First-principles data

[r2SCAN meta-GGA] Mo (Im-3m), Ta-C pair (Ta on Mo's site and interstitial C), 108-site supercell, 3.53 Å apart, sharing 2 host neighbours, C beside 6 Mo: shortest C-Mo interatomic distance = 1.95 Å